Calculated properties

hexagonal AlGa2N3 (P63mc)
functional: WC
heat of formation: -1.07 eV atom⁻¹

GaSiGe2 (P-1)
functional: PBE+D3(BJ)
remark: doubtful: it includes the strain energy of another functional's geometry
total-energy difference E − E(ordered P2): -8.169 meV per atom